| Crystal | System | Theory | Remark | Result |
|---|---|---|---|---|
| Te(iPr)2 adsorbed on bare Cu(111) | non-dissociative adsorption, θ = 0.67 nm⁻² | vdW-DF2 | the same calculation in r2SCAN+rVV10 missed its lab check | adsorption energy (negative if bound) -0.92 eV |
| Al(Me-amd)(CH$_3$)$_2$ on the Al/Sc-terminated Al$_3$Sc(111) surface | Me-amd: N,N'-dimethylacetamidinate | r²SCAN+rVV10//rev-vdW-DF2 | the same calculation in rev-vdW-DF2 missed its lab check | adsorption energy E$_{ads}$ (negative = bound) -1.37 eV; formation energy w.r.t. Al(s) + CH$_4$(g) + NH$_3$(g) + H$_2$(g) 3.88 eV |
| Ta(NMe2)5 adsorbed on bare Si(100), with buckled dimers (p(2×2)) | non-dissociative adsorption, θ = 0.85 nm⁻² | ωB97M-V//r²SCAN+rVV10 | the same calculation in r2SCAN+rVV10 missed its lab check; partly dissociated, with a bond stretched by over 18%; at best metastable, as a reacted form is lower in r2SCAN+rVV10 | adsorption energy (negative if bound) -2.47 eV |
| Al(CH3)3 adsorbed on Al-terminated θ-CuAl2(001) precovered with 15.7 Al per nm² | supercell area of 1.46 nm² | r²SCAN+rVV10//rev-vdW-DF2 | the same calculation in rev-vdW-DF2 missed its lab check on clean surfaces; the surface itself rearranges; an adsorbed state may be short-lived | adsorption energy E$_{ads}$ (negative = bound) -1.15 eV; change in adsorption energy relative to the clean surface (positive = weaker binding) -0.01 eV |
| SiCl$_3$N(C(CH$_3$)(NCH(CH$_3$)$_2$))(CH(CH$_3$)$_2$)* on Co/Si-terminated CoSi(100) | - | r²SCAN+rVV10//rev-vdW-DF2 | the same calculation in rev-vdW-DF2 missed its lab check; a lower, chelated state may have been missed; the slab's lower magnetic state isn't used | adsorption energy E$_{ads}$ (negative = bound) -1.12 eV; formation energy with gas-phase CH$_4$, NH$_3$, SiH$_4$, HCl and H$_2$ molecules as reference 3.39 eV |
| Rh(acac)3 adsorbed on Si-terminated MnP-type RhSi(011) (axes b < a < c) precovered with 2.5 N(CH3)2 per nm² | 1.58 nm² cell, acac: acetylacetonate | r²SCAN+rVV10//rev-vdW-DF2 | the same calculation in rev-vdW-DF2 missed its lab check on clean surfaces | adsorption energy E$_{ads}$ (negative = bound) -1.27 eV |
| NbCl5 adsorbed on bare C54-TiSi2(001) | coverage 0.64 per nm², intact | rev-vdW-DF2 | not checked against measurements; the thin slab distorts; the surface is metastable, as it has a lower form | adsorption energy (negative if bound) -5.50 eV |
| HfCl$_4$ adsorbate on non-crystalline Al$_2$O$_3$ with an areal density of 7.2 OH groups per nm² | non-dissociative adsorption, θ = 0.90 nm⁻² | HSE06-D3//r²SCAN+rVV10 | not checked against measurements; one small patch, and a learned potential made the glass; the surface is metastable, as it has a lower form; a bond of the surface opens | adsorption energy (negative if bound) -2.77 eV |
| MoO$_2$/Mo(110) | - | optB88-vdW//rev-vdW-DF2 | the same calculation in rev-vdW-DF2 missed its lab check; some starts fell apart, so it may be short-lived | adsorption energy E$_{ads}$ (negative = bound) -6.28 eV; formation energy (reference species: Mo(s), H$_2$O(g), H$_2$(g)) -2.31 eV |
| SiH$_3$CH$_3$* on NiSi(010) (Ni/Si termination, cell with b < a < c) | - | rev-vdW-DF2 | this method missed its lab check | adsorption energy E$_{ads}$ (negative = bound) -0.89 eV; formation energy w.r.t. CH$_4$(g) + SiH$_4$(g) + H$_2$(g) -0.64 eV |
| SiH$_3$(NiPr$_2$) adsorbed on hydroxylated wurtzite ZnO(10$\bar{1}$0), with 3.0 terminal OH, 3.0 bridging OH and 3.0 H$_2$O per nm² | non-dissociative adsorption, θ = 0.75 nm⁻² | rev-vdW-DF2//r²SCAN+rVV10 | not checked against measurements; at best metastable, as a reacted form is lower in r2SCAN+rVV10 | adsorption energy (negative if bound) -0.56 eV |
| CH$_3$CH$_2$CH$_2$CH$_3$ adsorbate on NbSi$_2$(10$\bar{1}$2), Si-terminated | - | optB88-vdW//rev-vdW-DF2 | the same calculation in rev-vdW-DF2 missed its lab check | adsorption energy E$_{ads}$ (negative = bound) -0.49 eV; energy of formation from CH$_4$(g) and H$_2$(g) 1.47 eV |
| HNEt2 adsorbed on bare Ru(0001) | non-dissociative adsorption, θ = 0.99 nm⁻² | rev-vdW-DF2 | the same calculation in r2SCAN+rVV10 missed its lab check | adsorption energy (negative if bound) -1.44 eV |
| TiCl$_4$ adsorbate on a bare diamond(100) slab, symmetric (2×1) dimer reconstruction | non-dissociative adsorption, θ = 0.99 nm⁻² | RPBE-D3//r²SCAN+rVV10 | the same calculation in r2SCAN+rVV10 missed its lab check; partly dissociated, with a bond stretched by over 18% | adsorption energy (negative if bound) -1.36 eV |
| GaMe3 adsorbed on fluorinated monoclinic HfO2(001), with 7.6 bridging F per nm² | coverage 0.95 per nm², intact | RPBE-D3//r²SCAN+rVV10 | not checked against measurements; one of several forms of this termination; the surface is metastable, as it has a lower form | adsorption energy (negative if bound) -0.67 eV |
| AlCl3 on 4H-polytype SiC(0001) whose top Si atoms each carry one H | coverage 1.02 × 10¹⁴ cm⁻², molecular state | RPBE-D3//r²SCAN+rVV10 | not checked against measurements; counts from the monomer, though the vapour can be largely dimers | adsorption energy (negative if bound) -0.49 eV |
| Si$_2$Cl$_6$ on an initially clean (110) surface of NiAl | non-dissociative adsorption, θ = 1.08 nm⁻² | r²SCAN+rVV10 | this method missed its lab check; at best metastable, as a reacted form is lower in r2SCAN+rVV10 | adsorption energy (negative if bound) -0.49 eV |
| pyridine adsorbed on fluorinated anatase TiO2(101), with 5.2 terminal F and 5.2 bridging F per nm² | non-dissociative adsorption, θ = 0.86 nm⁻² | ωB97M-V//r²SCAN+rVV10 | not checked against measurements | adsorption energy (negative if bound) -0.77 eV |
| Hf(NEtMe)4 adsorbed on α-cristobalite SiO2(101) with 2.4 OSiMe3 and 2.4 OH per nm² | non-dissociative adsorption, θ = 0.61 nm⁻² | HSE06-D3//r²SCAN+rVV10 | not checked against measurements; one of several forms of this termination | adsorption energy (negative if bound) -0.77 eV |
| NF$_3$ adsorbed on the clean W(110) surface | non-dissociative adsorption, θ = 0.88 nm⁻² | r²SCAN+rVV10 | this method missed its lab check; at best metastable, as a reacted form is lower in r2SCAN+rVV10 | adsorption energy (negative if bound) -0.52 eV |
| H$_2$ adsorbed on the Ir(111) surface precovered with 2.9 × 10^14 PF$_3$/cm² | supercell area of 1.03 nm² | rev-vdW-DF2 | this method missed its lab check on clean surfaces | adsorption energy E$_{ads}$ (negative = bound) -0.10 eV; change in adsorption energy relative to the clean surface (positive = weaker binding) -0.06 eV |
| CH$_3$ adsorbate on Mo$_5$Si$_3$(110), Si-terminated | - | rev-vdW-DF2 | this method missed its lab check | adsorption energy E$_{ads}$ (negative = bound) -2.36 eV; energy of formation from CH$_4$(g) and H$_2$(g) 0.10 eV |
| HCHO adsorbate on the silicon-terminated (112) face of tetragonal-phase WSi$_2$ | - | optB88-vdW//rev-vdW-DF2 | the same calculation in rev-vdW-DF2 missed its lab check | adsorption energy E$_{ads}$ (negative = bound) -1.89 eV; formation energy w.r.t. CH$_4$(g) + H$_2$O(g) + H$_2$(g) 0.37 eV |
| C$_2$H$_2$ adsorbate on NiSi$_2$(111), Si-terminated | - | RPBE//rev-vdW-DF2 | the same calculation in rev-vdW-DF2 missed its lab check | adsorption energy E$_{ads}$ (negative = bound) -1.28 eV; energy of formation from CH$_4$(g) and H$_2$(g) 3.26 eV |
| CH4 adsorbed on Rh(111) precovered with 7.9 CH3 per nm² | 1.01 nm² cell | r²SCAN+rVV10//rev-vdW-DF2 | the same calculation in rev-vdW-DF2 missed its lab check on clean surfaces; the search may have missed a lower arrangement of the layer; the slab's lower magnetic state isn't used | adsorption energy E$_{ads}$ (negative = bound) -0.13 eV; change in adsorption energy relative to the clean surface (positive = weaker binding) 0.08 eV |
| CH$_3$CHO adsorbed at the Ru/Si-terminated (110) face of CsCl-type RuSi | - | optB88-vdW//rev-vdW-DF2 | the same calculation in rev-vdW-DF2 missed its lab check | adsorption energy E$_{ads}$ (negative = bound) -0.85 eV; formation energy w.r.t. CH$_4$(g) + H$_2$O(g) + H$_2$(g) 1.63 eV |
| SiBrI$_3$ adsorbate on the silicon-terminated (112) face of tetragonal-phase MoSi$_2$ | - | r²SCAN+rVV10//rev-vdW-DF2 | the same calculation in rev-vdW-DF2 missed its lab check | adsorption energy E$_{ads}$ (negative = bound) -0.81 eV; reaction energy of formation from gaseous HBr, SiH$_4$, HI and H$_2$ -3.65 eV |
| SiCl4 adsorbed on bare monoclinic ZrO2(001) | coverage 0.93 per nm², intact | ωB97M-V//r²SCAN+rVV10 | not checked against measurements; the surface is metastable, as it has a lower form; at best metastable, as a reacted form is lower in r2SCAN+rVV10 | adsorption energy (negative if bound) -1.90 eV |
| Si$_2$Cl$_6$ on the bare (111) surface of bixbyite In$_2$O$_3$ | non-dissociative adsorption, θ = 0.56 nm⁻² | ωB97M-V//r²SCAN+rVV10 | not checked against measurements; at best metastable, as a reacted form is lower in r2SCAN+rVV10 | adsorption energy (negative if bound) -1.12 eV |
| atomic Cl adsorbed on fluorinated hexagonal La2O3(0001), with 15.0 F per nm² | adsorbate loading of 0.83 per nm² | RPBE-D3//r²SCAN+rVV10 | not checked against measurements; one of several forms of this termination; the surface is metastable, as it has a lower form | adsorption energy (negative if bound) -1.21 eV; E$_{ad}$ referenced to 0.5 Cl$_2$ 0.08 eV |
| SiHMe3 adsorbed on Ge(100)-(2×1), with one H on each dimer atom | non-dissociative adsorption, θ = 0.78 nm⁻² | rev-vdW-DF2//r²SCAN+rVV10 | not checked against measurements | adsorption energy (negative if bound) -0.30 eV |
| H$_2$ adsorbed on the clean Co(0001) surface | non-dissociative adsorption, θ = 1.19 nm⁻² | rev-vdW-DF2 | the same calculation in r2SCAN+rVV10 missed its lab check; partly dissociated, with a bond stretched by over 18%; at best metastable, as a reacted form is lower in r2SCAN+rVV10 | adsorption energy (negative if bound) -0.28 eV |